At the r2SCAN+rVV10 shifted to the HSE06 gap level, C24H18Cl2N2PdS2 (P-1) shows a direct absorption coefficient at 589 nm of 23 per μm and a photovoltaic efficiency limit of a 0.5 μm film from direct optical transitions of 18.2 %.
According to r2SCAN + SOC, MnNi4Al (C2/m) has an orbital magnetic moment of manganese with spins along the b axis of 0.017 Bohr magnetons and a Mn orbital moment for magnetization along [1 0 0.13] of 0.019 Bohr magnetons.
At the hybrid DFT (HSE06) level, interstitial H in Cu2CdGeSe4 (Pmn21) shows a charge-state transition level (1+/1-) referenced to the VBM of 0.82 eV and a charge-state transition level (1+/1-) under the CBM of 0.12 eV.
At the r2SCAN with HSE06 band edges level, the fluorine self-interstitial (F_i) in YAlF6 (Fm-3m) (growth conditions giving the lowest defect formation energy) shows an E_form at the VBM (q = +1) of 0.91 eV.
According to r2SCAN+rVV10, monolayer PbI2 stacked on monolayer PtSeTe has an interfacial dipole shift of -0.042 eV.
At the GW (G₀W₀@HSE06) level, Cu2MgSnSe4 (P-42m) shows a theoretical energy gap of 0.79 eV.
At the DFT (r2SCAN) level, Ba2LaMg (P4mm) shows a main component Vzz of the EFG tensor at La of 9.34 ×10²¹ V/m², a La quadrupolar asymmetry parameter ηQ of 0.00, an unsigned quadrupole coupling constant (QCC) of La of 46.5 MHz, a highest pure quadrupole resonance frequency of lanthanum of 9.97 MHz, a main component Vzz of the EFG tensor at Mg of -0.07 ×10²¹ V/m² and a Mg quadrupolar asymmetry parameter ηQ of 0.00.
At the r2SCAN+rVV10 level, a hexagonal Pd2Ge (10-10)/rhombohedral AlF3 (01-12) junction (remark: this method failed a lab check: work of separation) shows a work of separation per unit area of 0.34 J m-2.
At the r2SCAN + SOC level, MnPdTe3 (Pm) shows a Mn orbital moment for magnetization along [1 0 0.65] of 0.040 Bohr magnetons, a Pd orbital moment for magnetization along [1 0 0.65] of 0.003 Bohr magnetons, an orbital magnetic moment of manganese with spins along the b axis of 0.046 Bohr magnetons and an orbital magnetic moment of palladium with spins along the b axis of 0.020 Bohr magnetons.
According to r2SCAN+rVV10 shifted to the HSE06 gap, C15H10O2 (P-1) has an Abbe no. of 4.3.
According to HSE06 + SOC, electron transport in YbB6 (Pm-3m) has an absolute Seebeck coefficient S(T = 600 K) at doping level N = 1e+18 cm⁻³ of -55 μV/K, an absolute Seebeck coefficient S(T = 600 K) at doping level N = 1e+19 cm⁻³ of -56 μV/K, an absolute Seebeck coefficient S(T = 600 K) at doping level N = 1e+20 cm⁻³ of -66 μV/K and an absolute Seebeck coefficient S(T = 600 K) at doping level N = 1e+21 cm⁻³ of -34 μV/K.
At the r2SCAN + SOC level, Sr2Pb2CuFeO6 (Pmc21) shows a mL(Fe) with spins along the a direction of 0.018 Bohr magnetons.
According to r2SCAN+rVV10, La2AlTe (Cmcm) has a DOS at the Fermi level (SOC included) of 0.39 per eV per atom.
According to r2SCAN + SOC, Fe6Zn2Ga (C2/m) has an orbital magnetic moment of gallium with spins along the b axis of -0.002 Bohr magnetons and a Ga orbital moment for magnetization along [1 0 0.43] of 0.000 Bohr magnetons.
At the DFT (r2SCAN) level, the 189Os Mössbauer spectrum of Li2CaOsO6 (P21/c) shows an e²qQ for Os of 9.75 mm/s, a main component Vzz of the EFG tensor at Os of 13.7 ×10²¹ V/m² and an Os quadrupolar asymmetry parameter ηQ of 0.11.
According to r2SCAN + SOC, GaVO3 (P21/m) has a magnetocrystalline anisotropy constant of 0.080 MJ/m³ and an anisotropy energy E_ani of 0.028 meV per magnetic atom.